{"formula": "WMoAl2", "sg": "P4mm", "case": "(110) surface, 9.1 Å film", "xc": "LDA", "work function [eV]": 4.7}
{"formula": "HfTa2NbC4 (11-20) surface", "sg": "#160", "case": "film 4.8 angstroms in thickness", "xc": "LDA", "work function [eV]": 4.0}
{"formula": "BaAu3Bi3", "sg": "P63/m", "case": "(0001) surface, 12.0 Å film", "xc": "WC", "work function [eV]": 3.5}
{"formula": "Ti3Ga", "sg": "Pm-3m", "case": "(111) surface, 11.5 Å film", "xc": "r²SCAN+SOC", "work function [eV]": 4.3}
{"formula": "NbW2Mo", "case": "slab model of the (010) surface, thickness: approx. 9 Å, indexing: ordered cell", "xc": "PBEsol", "work function [eV]": 4.7}
{"formula": "BaCu2In (10-10) surface", "sg": "#194", "case": "film 3.9 angstroms in thickness", "xc": "TASK", "work function [eV]": 2.9}
{"formula": "Ag2AlTe3", "sg": "Cc", "case": "(010) surface, 6.6 Å film", "xc": "HISS", "work function [eV]": 6.2}
{"formula": "lanthanum diantimonide (010) surface", "sg": "#14", "case": "film 7.3 angstroms in thickness", "xc": "HSE06", "remark": "doubtful", "work function [eV]": 3.6}
{"formula": "Pd2Te3", "sg": "R-3m", "case": "(11-20) surface, 4.0 Å film", "xc": "PBEsol", "work function [eV]": 4.8}
{"formula": "orthorhombic copper germanate", "case": "two-dimensional crystal, number of layers: 1", "xc": "rVV10+SOC", "remark": "not the ground state; doubtful", "work function [eV]": 6.5}
{"formula": "Nb2TiMoC4 (100) surface", "sg": "#119", "case": "film 4.4 angstroms in thickness", "xc": "HISS", "remark": "doubtful", "work function [eV]": 3.3}
{"formula": "RuNi2Cu (11-20) surface", "sg": "#187", "case": "film 6.4 angstroms in thickness", "xc": "PBEsol", "work function [eV]": 4.7}